Computed values

| Compound | Space group | System | Method | Remark | Result |
|---|---|---|---|---|---|
| otherwise H-covered Ge(001)-2×1 | - | reaction H2O(g) → OH* + H* (dissociative adsorption) at the two atoms of one dimer (bare Ge and bare Ge), 2.56 nm² cell | rev-vdW-DF2//r2SCAN+rVV10 | r2SCAN+rVV10 missed its lab check on barriers | activation barrier from the adsorbed state 0.75 eV; transition state energy with respect to the isolated reactants 0.28 eV; reverse barrier 1.29 eV |
| loss of one H atom from adsorbed CH3CC to the surface, forming CH2CC* and H*, on Si-terminated CoSi2(111) | - | - | harmonic transition-state theory on RPBE//rev-vdW-DF2 | - | base-10 logarithm of the forward reaction rate constant in s⁻¹ at 200 °C -2.7; base-10 logarithm of the forward reaction rate constant in s⁻¹ at 300 °C 0.0; base-10 logarithm of the forward reaction rate constant in s⁻¹ at 400 °C 1.8; log10 of the reverse rate coefficient in s⁻¹ per surface site at 300 °C, for unit coverages of the reacting species 3.7 |
| adsorbed CH3CNCH2 on Al/Ir-terminated IrAl(110) | - | - | r2SCAN+rVV10//rev-vdW-DF2 | the same calculation in rev-vdW-DF2 missed its lab check | formation energy referenced to gas-phase CH4, NH3 and H2 3.46 eV |
| the reaction iPr-amd* + HCOOH* → HiPr-amd* + HCOO* on Cu(111) | - | HiPr-amd: N,N'-diisopropylacetamidine, iPr-amd: N,N'-diisopropylacetamidinate | optB88-vdW//rev-vdW-DF2 | not checked against measurements | reaction energy with each species adsorbed separately -0.61 eV |
| bare amorphous InGaZnO4 | - | reacted H2O2 (split into HO2 (on Zn) and H (on O)), coverage 0.86 per nm² | r2SCAN on r2SCAN+rVV10 geometries | one small patch, and a learned potential made the glass; other products may be lower | adsorbate-induced vacuum level shift relative to the adsorbate-free surface -0.64 eV |
| amorphous Ga-Zn-O with Ga:Zn = 1:5 | - | Zn atom (neighbours O at 1.94, 1.97, 1.99 and 2.16 Å; H at 1.77 Å; nearest metal Zn at 2.69 Å; 1.77 Å from the defect) at interstitial H (charge 0; as H on metal; nearest metals Zn at 1.8 Å, Zn at 1.8 Å, Zn at 2.6 Å, Zn at 2.7 Å and Zn at 3.1 Å) | r2SCAN | a learned potential made the glass; the structure isn't a minimum in HSE06; this form is never the stable one in HSE06 | s-channel spin population in the atom's projector augmented-wave sphere -0.012 electrons; p-electron spin moment of the atom within its PAW sphere -0.003 electrons; net spin of d character in the atom's projector augmented-wave sphere 0.072 electrons |
| Si dangling bond (three C back bonds) near the interface of SiO2 with the polar faces of 4H-SiC | - | 0.8 Å into the 4H-SiC from interface 1, the Si face, (0001), of 4H-SiC against SiO2, total charge 0, reaction: Si-Cl + H2O → Si-OH + HCl | r2SCAN + transition-state theory with a kT/h prefactor | one path at one site in one model; an end point may not be fully relaxed; the path dips below its end; not checked against measurements | log10(k_rev/s⁻¹) with zero-point energy correction at 125 °C -11.2; log10(k_rev/s⁻¹) with zero-point energy correction at 400 °C -1.1 |
| w-Al0.67Sc0.33N(0001) capacitor (W(110) electrodes, shorted, V = 0) | - | 6-cation-layer monodomain film, minority cations ordered in zigzag chains, sharp interfaces, bcc W electrodes strained to the film lattice | LDA on r2SCAN+rVV10 geometries | not checked against measurements; the film is so thin that its interfaces distort its middle | out-of-plane electric field in the film (negative when opposite to the polarization) 4.4 MV/cm |
| wurtzite AlN co-doped with Mg (16.7% of cation sites) and Ta (8.33% of cation sites) | - | (0001) film, -2% biaxial strain, one Al36Mg8Ta4N48 SQS, single-domain | LDA | not checked against measurements | elastic constant C11 358 GPa; elastic constant C12 161 GPa; elastic constant C13 121 GPa; elastic constant C33 329 GPa; elastic constant C44 88 GPa |
| free-standing 2H-phase MoSe2 monolayer with one Se atom replaced by OH | - | - | dielectric-dependent range-separated hybrid r2SCAN | depends on the cell's size; such values missed their lab check | acceptor ionization energy (0/−1) 2.28 eV; Ec − ε(0/−1) 0.16 eV; Fermi-level position of the 0/-1 charge-state transition, with the vacuum level as zero -3.71 eV |
| gas-phase reaction Pt(Me-amd)2 → Pt(Me-amd) + Me-amd | - | Me-amd: N,N'-dimethylacetamidinato | r2SCAN-D4//PBE0-D3(BJ) | not checked against measurements | bond dissociation enthalpy at 298 K 444.5 kJ mol⁻¹ |
| substitutional F on the Ta site 0.6 Å below the N-terminated ε-TaN(10-11) surface | - | relaxed F position: off-site | RPBE on rescaled rev-vdW-DF2 geometries | the same calculation in rev-vdW-DF2 missed its lab check on pure metals; metastable, as the impurity lies over 1 eV lower away from the site; reference state: metastable, as a structure with a displaced host atom lies lower | energy of segregation from the corresponding site 3.7 Å deep to this site (negative if favorable) -3.52 eV |
| oxygen vacancy in amorphous In–Ga–Zn–O (In:Ga:Zn = 2:3:1) | - | average over samples | r2SCAN | a learned potential made the glass; not checked against measurements; the RPA puts such levels lower in energy | E_CBM − ε(+2/0), each charge state in its own ground-state site -0.41 eV |
| NiAl | Pm-3m | Mn migration by the vacancy mechanism, on Al's site, paired with a vacancy of Al | r2SCAN | this method missed its lab check | Q at fixed vacancy concentration 2.13 eV |
| wz-AlN:In (8.33 at.% of cations) with In in unbroken [0001] columns | - | no external stress, supercell composition Al44In4N48, one polar domain | r2SCAN | not checked against measurements | piezoelectric stress constant e33 1.39 C m⁻²; piezoelectric stress constant e31 -0.58 C m⁻²; piezoelectric stress constant e15 -0.32 C m⁻²; substrate-clamped piezoelectric coefficient (e31,f) -0.96 C m⁻² |
| polar orthorhombic ZrO2 with Ce substituting for 6.25% of the cations | - | (001) epitaxial film, biaxial strain of -1%, alloy modelled by one Zr30Ce2O64 SQS, spatially uniform switching where the spacer layers turn polar and the polar layers turn into spacers | r2SCAN+rVV10 | - | volume per cation site (TS) 33.96 Å3; calculated Eg (at the transition state) 2.62 eV |
| loss of one N atom from adsorbed CH3N to the Ru(10-11) surface, leaving CH3* and N* | - | - | harmonic transition-state theory on rev-vdW-DF2 | this method missed its lab check on barriers | base-10 logarithm of the forward reaction rate constant in s⁻¹ at 200 °C -3.2; base-10 logarithm of the forward reaction rate constant in s⁻¹ at 300 °C -0.2; base-10 logarithm of the forward reaction rate constant in s⁻¹ at 400 °C 1.9; log10 of the reverse rate coefficient in s⁻¹ per surface site at 300 °C, for unit coverages of the reacting species -3.6 |
| cyclo[CCHCHCHCH] adsorbed on Hf/N-terminated HfN(100) | - | - | r2SCAN+rVV10//rev-vdW-DF2 | the same calculation in rev-vdW-DF2 missed its lab check; the program warned about an electronic state | E_f (vs. CH4(g), H2(g)) 5.09 eV |
| ZB GaAs | - | Si_{Ga}–V_{As} center, net spin moment: 0 μB for charge 0, 1 μB for charge -1 | HSE06 | the same atoms are lower as another defect | acceptor ionization energy (0/−1) 1.13 eV; Ec − ε(0/−1) 0.22 eV |
| reaction TaH3(cyclo[CCHCHCHCH])(Cp)* → TaH3(Cp)* + cyclo[CCHCHCHCH]* on Si-terminated TaSi2(10-12) | - | - | r2SCAN+rVV10//rev-vdW-DF2 | the same calculation in rev-vdW-DF2 missed its lab check; the barrier may be too low, as DFT didn't follow the whole path | activation barrier relative to the adsorbed reactant 0.58 eV |
| quartz (SiO2) | #154 | Mg_{Si}–V_{O} center, charge -2, atom: Mg with 3 O at 1.90 Å, part of the defect | r2SCAN ΔSCF | such values missed their lab check, which had only other elements; the frozen core may make Mg's shifts 10 to 20% too large | Mg 2p core-level shift with respect to Mg_Si in the -2 charge state 0.25 eV; initial-state contribution to the Mg 2p core-level shift relative to substitutional Mg on the Si site in charge state -2 0.55 eV; Mg 2p XPS shift due to final-state effects (referenced to magnesium substituting for silicon in the -2 charge state) -0.30 eV |
| Ge-doped 4H-SiC (P6₃mc, 3.0×10²¹ cm⁻³, 6.25% of Si sites substituted) | - | uncharged dopants in a regular array, each on a hexagonal site next to 4 carbon atoms, r2SCAN lattice as before doping, 3m symmetry at the dopant, SOC ignored | HSE06 on r2SCAN geometries | not checked against measurements; another form is close in energy, and other methods may prefer it | VBM shift upon doping, with host-core alignment 0.030 eV; spectral weight retained by the valence band edge 97 %; Ge contribution to the valence band maximum 3.4 %; shift of the conduction band minimum on doping, referenced to the host atomic cores 0.064 eV; spectral weight retained by the conduction band edge 98 %; Ge share of the CB edge 2.6 % |
| thermal atomic layer deposition of iridium on Ir(111) from Ir(MeCp)(chd) with CH3OH as the co-reactant | - | doses: 10 Pa for 2 s then 100 Pa for 10 s, with 5 s purges, chd: 1,3-cyclohexadiene | a mean-field microkinetic model on RPBE//rev-vdW-DF2 (worse than guessing on published processes) | this model missed its lab check; the model has no sink for the precursor's carbon, so any that stays limits growth; no growth of Ir; that may be false, as this functional puts deposition too far uphill | net Ir GPC at 100 °C 0.00 atoms/nm²; net Ir GPC at 200 °C 0.00 atoms/nm²; net Ir GPC at 300 °C 0.00 atoms/nm²; net Ir GPC at 400 °C 0.00 atoms/nm² |
| Mo2C | #60 | solute Co atoms, rich conditions defined by equilibrium with the elemental solids or by vacancy formation energies falling to zero, other intermetallic or compound phases disregarded | optB86b-vdW on r2SCAN geometries | not checked against measurements; this route is in doubt | equilibrium Ea for interstitial diffusion from the ground-state site, Mo-rich 3.17 eV; equilibrium Ea for interstitial diffusion from the ground-state site, C-rich 3.45 eV |
| OSG (SiCOH) with one methyl group per three Si atoms (modeled as Si30C10O55H30) | - | one NO molecule, lowest-energy site in one cell, centered 2.81 Å from the nearest atom of the pristine glass, shortest contact O–H 2.53 Å | rev-vdW-DF2 on r2SCAN+rVV10 geometries | not checked against measurements; the glass is a bond-switching model; the search can miss sites where the gas takes an electron or reacts | E(host + dissolved gas) − E(host) − E(free gas) -0.25 eV |
| gas-phase dissociation GaMe(O2CH) → GaMe + O2CH | - | - | CCSD(T)//ωB97X-D3(BJ) | not checked against measurements | bond dissociation energy at 0 K 3.26 eV |
| CaCu5-type YCu5 | - | after r2SCAN structural relaxation | HSE06 + Boltzmann transport with a constant relaxation time | the same calculation in r2SCAN missed its lab check on Hall coefficients for a constant mean free path; so anisotropic that a polycrystal's value can lie far from the mean | ordinary low-field Hall coefficient RH for B ∥ a at 295 K (negative for electrons) -1.18 ×10⁻¹⁰ m³/C; ordinary part of the weak-field Hall coefficient at 295 K for H//c (RH < 0 if electron-like) -4.88 ×10⁻¹⁰ m³/C; 295 K ordinary Hall coeff. (low field, avg. over directions, − for electrons, + for holes) -2.42 ×10⁻¹⁰ m³/C |
| isolated neutral O–Cs atom pair | - | most stable electronic state found within the spin-unrestricted approach | scalar-relativistic r2SCAN | - | net number of unpaired spins at a separation of 1.1 Å 1; net number of unpaired spins at a separation of 1.2 Å 1; net number of unpaired spins at a separation of 1.3 Å 1; net number of unpaired spins at a separation of 1.4 Å 1; net number of unpaired spins at a separation of 1.5 Å 1; net number of unpaired spins at a separation of 1.6 Å 1 |
| gas-phase dissociation In(OiPr) → In + OiPr | - | - | PBE0-D3(BJ)//ωB97X-D3(BJ) | not checked against measurements | bond dissociation energy at 0 K 3.33 eV |
| 180° ferroelectric domain wall parallel to (010) in the polar orthorhombic (Pca2_1) phase of Hf0.625Zr0.375O2 | - | tetragonal distortion pattern reversed across the wall, polar layers aligned, Pbca-like at the wall, single random configuration of 168 sites | LDA on r2SCAN+rVV10 geometries | not checked against measurements | domain wall formation energy per unit area -35 mJ/m²; mean barrier for the wall to move one step, held flat (with oxygen crossing the cation plane) 256 mJ/m² |
| amorphous In-Ga-Zn oxide (In:Ga:Zn = 2:1:3) | - | In atom (neighbours O at 2.11, 2.12, 2.15, 2.21, 2.25 and 2.39 Å; nearest metal Zn at 2.93 Å; 5.15 Å from the defect) at an O vacancy (charge +1; the missing O was bonded to 1 In, 1 Ga and 2 Zn; nearest metals Ga at 1.8 Å, Zn at 2.2 Å, Zn at 2.3 Å, In at 2.5 Å and Zn at 3.5 Å) | r2SCAN | not checked against measurements; a learned potential made the glass; this method's Ga and In couplings were 30 to 70% too small in two measured radicals; the isotropic part lacks core polarization; this form is never the stable one in HSE06 | isotropic ¹¹⁵In HFCC 47.8 MHz; smallest-magnitude principal value of the ¹¹⁵In hyperfine tensor 45.5 MHz; ¹¹⁵In HFCC (intermediate-magnitude principal component) 46.1 MHz; largest-magnitude principal value of the ¹¹⁵In hyperfine tensor 51.9 MHz |
| amorphous In-Zn-O with In:Zn = 1:3 | - | O atom (neighbours Zn at 1.95 Å (which has 4 O), Zn at 2.01 Å (4 O), Zn at 2.01 Å (3 O), In at 2.08 Å (5 O); 2.77 Å from the defect) at an O vacancy (charge 0; the missing O was bonded to 1 In and 3 Zn; nearest metals Zn at 1.6 Å, Zn at 1.8 Å, In at 1.9 Å, Zn at 3.1 Å and Zn at 3.2 Å) | r2SCAN with a full core hole | such values missed their lab check; a learned potential made the glass; it may ionize in a larger cell | O K-edge onset energy relative to that of the same atom in the defect-free cell -0.08 eV; shift in the center of gravity of the O K-edge absorption relative to the same atom without the defect 0.02 eV |